Relaxed structures from a DFT study of interstitial Be at the 90° Shockley partial in Si (Fd-3m)

They can include metastable forms and reference structures, such as a clean host or a free molecule. Learned potentials proposed many of the starting structures, and made any amorphous part.

The defect in the dipole's cell (BeSi576), relaxed in r2SCAN:
577
Lattice="18.8602 -18.9094 0.0129 21.0645 18.9094 -0.0214 0 0 15.3992" pbc="T T T"
Si 19.64 -16.149 0.017
Si 21.829 -15.348 0.018
Si 15.068 -12.998 0.015
Si 21.738 -12.991 0.013
Si 17.29 -12.205 0.016
Si 23.923 -12.161 0.012
Si 10.551 -9.866 0.016
Si 17.26 -9.84 0.013
Si 23.898 -9.819 0.009
Si 19.486 -9.056 0.012
Si 19.518 -6.696 0.013
Si 26.125 -6.697 0.003
Si 8.26 -5.883 0.01
Si 15.07 -5.897 0.006
Si 21.744 -5.906 0.01
Si 28.337 -5.927 0.028
Si 34.776 -3.625 0.006
Si 15.169 -3.531 0.005
Si 21.85 -3.549 0.013
Si 3.676 -2.757 0.018
Si 17.442 -2.758 0.006
Si 24.084 -2.758 0.008
Si 17.74 -0.41 0.014
Si 1.081 0.397 0.028
Si 19.977 0.397 -0.002
Si 20.263 2.746 0.008
Si 34.006 2.709 0.02
Si 7.341 2.792 0.001
Si 13.746 2.894 0.017
Si 29.336 3.413 0.05
Si 22.513 3.542 0.009
Si 36.221 3.546 0.005
Si 15.956 3.603 0.008
Si 29.371 5.817 0.017
Si 16.017 5.939 0.008
Si 22.62 5.901 0.006
Si 31.613 6.641 -0.001
Si 18.228 6.71 0.003
Si 24.864 6.678 0.01
Si 24.894 9.045 0.004
Si 11.641 9.067 -0.009
Si 18.248 9.057 0.004
Si 13.845 9.833 0.019
Si 20.456 9.849 -0.002
Si 27.13 9.826 0.014
Si 20.419 12.205 -0.005
Si 27.104 12.203 0.001
Si 16.014 12.946 -0.015
Si 22.629 12.995 -0.006
Si 22.531 15.354 -0.01
Si 18.081 16.135 -0.014
Si 28.367 -3.583 0.05
Si 3.347 -0.398 0.079
Si 7.63 0.429 0.07
Si 13.82 12.171 0.052
Si 30.575 -2.867 0.231
Si 13.35 0.612 0.263
Si 31.112 -0.624 0.733
Si 11.136 0.617 1.254
Si 33.317 -0.611 1.704
Si 11.72 -3.425 1.806
Si 10.58 2.869 1.759
Si 16.32 -16.147 1.941
Si 18.522 -15.346 1.943
Si 18.421 -12.99 1.938
Si 25.024 -12.959 1.923
Si 13.897 -12.253 1.94
Si 20.629 -12.2 1.936
Si 13.893 -9.861 1.93
Si 20.596 -9.844 1.934
Si 27.185 -9.819 1.908
Si 16.133 -9.062 1.94
Si 29.402 -9.095 1.927
Si 9.432 -9.043 1.942
Si 22.803 -9.044 1.936
Si 29.394 -6.775 1.938
Si 16.167 -6.686 1.942
Si 22.831 -6.695 1.935
Si 9.435 -6.638 1.929
Si 18.414 -5.908 1.939
Si 25.045 -5.912 1.93
Si 11.687 -5.824 1.869
Si 25.13 -3.562 1.939
Si 4.832 -3.535 1.946
Si 18.518 -3.545 1.942
Si 20.768 -2.753 1.934
Si 14.058 -2.702 1.909
Si 21.04 -0.399 1.92
Si 27.602 -0.423 1.905
Si 23.306 0.39 1.877
Si 37.697 0.401 1.908
Si 23.62 2.738 1.924
Si 4.076 2.76 1.933
Si 16.97 2.752 1.936
Si 32.728 3.39 1.937
Si 19.196 3.545 1.935
Si 25.914 3.495 1.926
Si 6.227 3.608 1.904
Si 12.714 3.73 1.921
Si 32.721 5.805 1.925
Si 19.3 5.9 1.929
Si 25.989 5.869 1.926
Si 12.736 6.038 1.929
Si 14.95 6.74 1.931
Si 21.524 6.696 1.929
Si 8.342 6.768 1.862
Si 28.27 9.023 1.936
Si 14.952 9.07 1.94
Si 21.557 9.056 1.926
Si 17.152 9.849 1.927
Si 23.781 9.846 1.926
Si 17.113 12.193 1.925
Si 23.755 12.211 1.922
Si 19.305 12.989 1.919
Si 25.979 13.008 1.925
Si 19.199 15.339 1.91
Si 21.387 16.142 1.911
Si 21.072 18.501 1.92
Si 31.585 -6.012 2.022
Si 33.728 -2.9 1.955
Si 27.342 -2.781 1.974
Si 7.056 -2.706 1.955
Si 14.531 -0.374 2.01
Si 4.478 0.414 1.999
Si 16.749 0.398 1.962
Si 30.383 2.644 2.042
Si 28.254 6.62 1.957
Si 31.559 -3.692 2.149
Si 6.792 -0.339 2.105
Si 29.792 0.349 2.37
Si 11.236 -0.342 3.462
Si 34.254 0.337 3.701
Si 9.47 3.683 3.694
Si 26.087 -9.07 3.841
Si 12.776 -9.031 3.847
Si 12.792 -6.631 3.825
Si 10.659 -2.648 3.753
Si 24.287 -0.407 3.835
Si 36.565 -0.418 3.786
Si 1.097 0.403 3.841
Si 26.504 0.37 3.796
Si 33.985 2.704 3.833
Si 13.687 2.782 3.827
Si 22.525 3.54 3.849
Si 36.208 3.532 3.837
Si 22.631 5.904 3.85
Si 9.45 6.008 3.764
Si 24.877 6.686 3.847
Si 18.239 9.037 3.847
Si 24.911 9.061 3.846
Si 20.446 9.837 3.85
Si 20.413 12.193 3.844
Si 27.147 12.25 3.844
Si 22.619 12.985 3.843
Si 22.515 15.341 3.836
Si 18.105 16.145 3.839
Si 19.646 -16.148 3.867
Si 21.832 -15.344 3.869
Si 15.064 -13.011 3.859
Si 21.733 -12.993 3.862
Si 17.288 -12.215 3.861
Si 23.925 -12.195 3.857
Si 10.547 -9.869 3.864
Si 23.888 -9.852 3.857
Si 17.261 -9.85 3.859
Si 19.486 -9.062 3.859
Si 19.519 -6.702 3.858
Si 26.089 -6.743 3.854
Si 28.302 -6.037 3.859
Si 15.054 -5.871 3.865
Si 21.743 -5.906 3.858
Si 8.323 -5.804 3.863
Si 28.321 -3.729 3.877
Si 21.843 -3.551 3.857
Si 34.816 -3.614 3.89
Si 15.128 -3.494 3.871
Si 8.31 -3.389 3.853
Si 3.652 -2.768 3.861
Si 24.067 -2.76 3.859
Si 17.421 -2.745 3.869
Si 3.331 -0.407 3.866
Si 17.721 -0.396 3.925
Si 13.432 0.425 3.901
Si 19.99 0.395 3.877
Si 20.274 2.747 3.857
Si 26.985 2.698 3.885
Si 7.296 2.892 3.855
Si 15.905 3.55 3.855
Si 29.357 5.823 3.919
Si 15.996 5.901 3.853
Si 31.607 6.638 3.858
Si 18.21 6.686 3.851
Si 11.643 6.772 3.851
Si 11.637 9.092 3.858
Si 13.857 9.811 3.875
Si 27.152 9.857 3.853
Si 13.84 12.132 3.904
Si 16.017 12.954 3.862
Si 29.32 3.425 3.986
Si 30.451 -2.864 4.061
Si 7.707 0.603 4.121
Si 29.891 -0.615 4.567
Si 9.909 0.607 5.123
Si 27.679 -0.615 5.547
Si 10.447 2.851 5.627
Si 11.71 -3.434 5.739
Si 33.41 -0.434 5.728
Si 37.697 0.395 5.703
Si 8.356 6.747 5.714
Si 21.103 18.509 5.741
Si 16.299 -16.156 5.786
Si 18.507 -15.358 5.791
Si 18.412 -12.999 5.789
Si 25.023 -12.945 5.796
Si 13.94 -12.206 5.784
Si 20.621 -12.21 5.788
Si 20.585 -9.854 5.787
Si 13.914 -9.831 5.771
Si 27.193 -9.83 5.761
Si 22.793 -9.062 5.781
Si 29.398 -9.066 5.794
Si 9.429 -9.045 5.79
Si 16.15 -9.049 5.782
Si 16.18 -6.682 5.779
Si 22.812 -6.716 5.785
Si 29.394 -6.745 5.803
Si 9.434 -6.645 5.786
Si 31.6 -6.007 5.836
Si 18.424 -5.908 5.783
Si 25.022 -5.946 5.779
Si 11.681 -5.831 5.764
Si 4.816 -3.553 5.777
Si 25.08 -3.611 5.788
Si 18.531 -3.55 5.784
Si 27.286 -2.898 5.783
Si 20.78 -2.754 5.786
Si 33.7 -2.795 5.789
Si 7.026 -2.71 5.769
Si 14.018 -2.696 5.819
Si 21.059 -0.404 5.795
Si 4.321 0.407 5.815
Si 16.589 0.406 5.848
Si 23.295 0.402 5.78
Si 16.956 2.748 5.784
Si 4.08 2.771 5.78
Si 23.6 2.751 5.785
Si 19.191 3.538 5.779
Si 25.873 3.529 5.787
Si 32.856 3.509 5.789
Si 6.237 3.629 5.799
Si 12.66 3.582 5.754
Si 12.704 5.927 5.761
Si 19.297 5.897 5.777
Si 25.973 5.895 5.783
Si 32.784 5.883 5.777
Si 14.92 6.683 5.779
Si 21.525 6.687 5.775
Si 28.229 6.666 5.812
Si 14.943 9.019 5.789
Si 21.556 9.048 5.773
Si 28.259 9.051 5.788
Si 17.146 9.811 5.774
Si 23.781 9.834 5.773
Si 17.124 12.153 5.768
Si 23.75 12.199 5.766
Si 19.307 12.985 5.767
Si 25.972 12.991 5.768
Si 19.218 15.342 5.762
Si 21.404 16.146 5.764
Si 31.578 -3.685 5.906
Si 6.529 -0.375 5.878
Si 14.266 -0.334 5.948
Si 30.633 2.679 5.894
Si 31.228 0.372 6.193
Si 9.814 -0.373 7.309
Si 10.408 -2.681 7.596
Si 24.441 -0.413 7.648
Si 26.757 0.336 7.554
Si 34.514 0.368 7.61
Si 9.465 3.674 7.587
Si 9.441 5.997 7.641
Si 19.644 -16.15 7.715
Si 21.831 -15.348 7.717
Si 15.072 -12.996 7.714
Si 21.739 -12.991 7.713
Si 17.293 -12.203 7.716
Si 23.923 -12.162 7.712
Si 10.55 -9.862 7.717
Si 17.262 -9.838 7.713
Si 23.898 -9.821 7.709
Si 12.786 -9.051 7.698
Si 19.487 -9.054 7.712
Si 26.105 -9.039 7.686
Si 12.815 -6.666 7.675
Si 19.518 -6.694 7.714
Si 26.124 -6.7 7.703
Si 8.259 -5.883 7.71
Si 15.07 -5.896 7.706
Si 21.745 -5.904 7.712
Si 28.336 -5.933 7.722
Si 28.379 -3.59 7.739
Si 34.815 -3.638 7.679
Si 8.184 -3.509 7.698
Si 15.168 -3.53 7.706
Si 21.851 -3.546 7.716
Si 3.679 -2.759 7.718
Si 17.442 -2.757 7.708
Si 24.086 -2.755 7.713
Si 17.739 -0.408 7.716
Si 36.725 -0.413 7.659
Si 1.094 0.398 7.721
Si 19.977 0.397 7.7
Si 20.262 2.746 7.709
Si 27.023 2.696 7.673
Si 34.016 2.704 7.713
Si 7.34 2.79 7.7
Si 13.746 2.893 7.716
Si 29.33 3.435 7.748
Si 22.511 3.543 7.71
Si 36.225 3.549 7.703
Si 15.956 3.601 7.708
Si 29.364 5.831 7.723
Si 16.019 5.936 7.708
Si 22.619 5.902 7.706
Si 31.61 6.647 7.7
Si 11.646 6.739 7.682
Si 18.228 6.708 7.704
Si 24.863 6.679 7.71
Si 24.893 9.046 7.704
Si 11.643 9.061 7.689
Si 18.25 9.055 7.704
Si 13.856 9.802 7.711
Si 20.457 9.848 7.698
Si 27.129 9.829 7.715
Si 13.841 12.127 7.729
Si 20.423 12.204 7.693
Si 27.103 12.204 7.701
Si 16.025 12.936 7.682
Si 22.632 12.994 7.693
Si 22.535 15.352 7.691
Si 18.108 16.132 7.684
Si 30.592 -2.862 7.847
Si 3.356 -0.399 7.774
Si 7.629 0.427 7.769
Si 13.349 0.611 7.964
Si 31.129 -0.619 8.37
Si 11.135 0.616 8.955
Si 33.33 -0.611 9.368
Si 11.72 -3.424 9.506
Si 10.579 2.868 9.46
Si 16.331 -16.145 9.636
Si 18.529 -15.343 9.641
Si 18.425 -12.987 9.637
Si 25.023 -12.96 9.623
Si 13.899 -12.251 9.637
Si 20.632 -12.198 9.636
Si 13.895 -9.86 9.63
Si 20.598 -9.842 9.634
Si 27.184 -9.822 9.607
Si 16.134 -9.061 9.64
Si 29.4 -9.098 9.626
Si 9.432 -9.041 9.644
Si 22.806 -9.042 9.635
Si 29.393 -6.779 9.63
Si 16.167 -6.685 9.642
Si 22.834 -6.693 9.635
Si 9.435 -6.636 9.63
Si 18.414 -5.907 9.64
Si 25.049 -5.909 9.629
Si 11.687 -5.823 9.57
Si 25.146 -3.559 9.639
Si 4.832 -3.535 9.649
Si 18.519 -3.544 9.644
Si 33.746 -2.898 9.612
Si 20.77 -2.752 9.637
Si 14.057 -2.701 9.61
Si 21.045 -0.4 9.619
Si 27.594 -0.422 9.595
Si 23.315 0.39 9.573
Si 37.733 0.406 9.594
Si 23.622 2.739 9.624
Si 4.075 2.76 9.633
Si 16.97 2.754 9.638
Si 32.733 3.395 9.625
Si 19.196 3.545 9.636
Si 25.914 3.493 9.621
Si 6.227 3.607 9.604
Si 12.713 3.729 9.621
Si 32.724 5.806 9.621
Si 19.299 5.9 9.631
Si 25.99 5.869 9.625
Si 12.736 6.037 9.63
Si 14.953 6.734 9.633
Si 21.524 6.696 9.631
Si 8.341 6.766 9.562
Si 28.268 9.028 9.639
Si 14.957 9.06 9.641
Si 21.556 9.057 9.627
Si 17.154 9.846 9.628
Si 23.781 9.846 9.627
Si 17.121 12.19 9.622
Si 23.755 12.211 9.623
Si 19.312 12.989 9.619
Si 25.979 13.008 9.627
Si 19.208 15.339 9.613
Si 21.395 16.142 9.614
Si 21.097 18.502 9.615
Si 31.599 -6.062 9.678
Si 31.6 -3.756 9.718
Si 27.363 -2.78 9.668
Si 7.056 -2.706 9.656
Si 14.53 -0.373 9.71
Si 4.479 0.413 9.699
Si 16.748 0.399 9.664
Si 30.389 2.646 9.726
Si 28.252 6.629 9.662
Si 6.792 -0.339 9.806
Si 29.781 0.345 9.997
Si 11.235 -0.341 11.162
Si 34.304 0.364 11.329
Si 9.469 3.684 11.395
Si 26.095 -9.059 11.539
Si 12.777 -9.03 11.547
Si 12.793 -6.631 11.525
Si 10.659 -2.648 11.454
Si 24.291 -0.412 11.533
Si 36.598 -0.408 11.463
Si 1.101 0.405 11.545
Si 26.504 0.375 11.495
Si 33.997 2.722 11.515
Si 13.687 2.783 11.528
Si 36.22 3.538 11.53
Si 9.451 6.009 11.464
Si 24.878 6.684 11.547
Si 24.911 9.06 11.547
Si 20.412 12.194 11.547
Si 27.147 12.251 11.547
Si 22.619 12.985 11.546
Si 22.514 15.342 11.541
Si 18.099 16.15 11.535
Si 19.648 -16.145 11.568
Si 21.834 -15.341 11.569
Si 15.069 -13.007 11.556
Si 21.736 -12.99 11.562
Si 17.291 -12.211 11.56
Si 23.929 -12.19 11.557
Si 10.55 -9.87 11.564
Si 17.264 -9.848 11.559
Si 23.894 -9.845 11.556
Si 19.488 -9.061 11.559
Si 19.521 -6.703 11.558
Si 26.103 -6.728 11.551
Si 28.318 -6.012 11.551
Si 15.054 -5.87 11.565
Si 21.744 -5.907 11.558
Si 8.323 -5.803 11.564
Si 28.351 -3.693 11.59
Si 21.849 -3.554 11.557
Si 34.803 -3.608 11.56
Si 15.128 -3.494 11.571
Si 8.31 -3.388 11.554
Si 30.528 -2.878 11.626
Si 3.651 -2.767 11.564
Si 24.075 -2.763 11.555
Si 17.421 -2.744 11.569
Si 3.333 -0.406 11.57
Si 17.724 -0.395 11.624
Si 13.431 0.425 11.602
Si 19.994 0.395 11.577
Si 20.275 2.746 11.558
Si 26.983 2.698 11.582
Si 7.296 2.893 11.556
Si 22.526 3.539 11.55
Si 15.904 3.552 11.558
Si 29.363 5.822 11.616
Si 15.995 5.904 11.559
Si 22.632 5.903 11.55
Si 31.61 6.636 11.554
Si 18.21 6.687 11.553
Si 11.643 6.773 11.551
Si 18.237 9.038 11.55
Si 11.638 9.094 11.557
Si 13.858 9.808 11.573
Si 20.446 9.838 11.552
Si 27.152 9.858 11.556
Si 13.85 12.13 11.578
Si 16.023 12.957 11.556
Si 29.319 3.419 11.669
Si 7.704 0.603 11.822
Si 29.824 -0.575 12.207
Si 9.908 0.608 12.824
Be 31.711 -1.605 12.91
Si 27.677 -0.565 13.273
Si 10.446 2.852 13.327
Si 11.71 -3.434 13.439
Si 33.498 -0.381 13.361
Si 37.692 0.399 13.403
Si 8.359 6.753 13.414
Si 21.098 18.511 13.443
Si 16.299 -16.152 13.485
Si 18.508 -15.355 13.491
Si 18.413 -12.997 13.489
Si 25.025 -12.941 13.496
Si 13.939 -12.211 13.482
Si 20.623 -12.207 13.488
Si 20.589 -9.851 13.486
Si 13.914 -9.833 13.47
Si 27.196 -9.822 13.46
Si 22.797 -9.057 13.48
Si 29.403 -9.058 13.492
Si 9.431 -9.048 13.49
Si 16.149 -9.05 13.481
Si 16.18 -6.683 13.479
Si 22.82 -6.71 13.483
Si 29.389 -6.732 13.5
Si 9.435 -6.646 13.486
Si 31.605 -6.021 13.513
Si 18.424 -5.908 13.482
Si 25.032 -5.935 13.477
Si 11.681 -5.832 13.463
Si 4.817 -3.552 13.479
Si 25.101 -3.599 13.484
Si 18.533 -3.549 13.481
Si 27.309 -2.861 13.491
Si 20.782 -2.753 13.483
Si 33.7 -2.788 13.465
Si 7.026 -2.709 13.47
Si 14.018 -2.696 13.519
Si 21.065 -0.403 13.495
Si 4.319 0.409 13.52
Si 16.59 0.406 13.547
Si 23.302 0.4 13.481
Si 16.957 2.748 13.485
Si 23.605 2.749 13.484
Si 4.08 2.773 13.482
Si 19.192 3.538 13.478
Si 25.876 3.53 13.486
Si 32.862 3.498 13.478
Si 6.237 3.632 13.499
Si 12.66 3.584 13.454
Si 12.704 5.93 13.462
Si 19.298 5.897 13.477
Si 25.976 5.894 13.483
Si 32.783 5.875 13.473
Si 14.917 6.694 13.484
Si 21.525 6.688 13.475
Si 28.233 6.66 13.51
Si 14.937 9.035 13.498
Si 21.556 9.048 13.473
Si 28.261 9.047 13.488
Si 17.143 9.818 13.476
Si 23.781 9.834 13.473
Si 17.117 12.161 13.471
Si 23.75 12.199 13.468
Si 19.302 12.989 13.469
Si 25.972 12.993 13.47
Si 19.202 15.346 13.464
Si 21.393 16.147 13.466
Si 6.527 -0.374 13.582
Si 14.267 -0.334 13.647
Si 30.636 2.667 13.568
Si 31.537 -3.701 13.684
Si 31.2 0.344 13.934
Si 9.814 -0.372 15.009
Si 10.408 -2.681 15.296
Si 26.746 0.351 15.274
Si 34.485 0.368 15.345
Si 9.465 3.678 15.286
Si 9.442 6.001 15.341
Si 12.786 -9.053 15.397
Si 26.106 -9.036 15.386
Si 12.815 -6.668 15.374
Si 8.185 -3.51 15.397
Si 24.436 -0.419 15.358
Si 36.705 -0.41 15.355
Si 27.023 2.704 15.378
Si 11.646 6.743 15.381
